First-principles data

1. oxygen vacancy occupied by one hydrogen atom in amorphous InGaZnO4 (quench rate 3 K/ps), mean over sites, Fermi level at the conduction band minimum, against ½O2 and ½H2: HISS (remark: a learned potential made the glass; not checked against measurements) defect formation energy E^f[X^q] for q = +1 3.75 eV